Benchmark for Co3O4 (Fd-3m)

Debye temperature: lab: 525 K (298 K, diffraction, neutron temperature factor) | calculated: r2SCAN+U 604 K; PET-OMat-S (machine-learned potential) 562.4 K; PBEsol 579.5 K
Néel temperature: lab: 30 K (spinel) | calculated: r2SCAN+U 29 K; r2SCAN+U fit to orders, Monte Carlo 29 K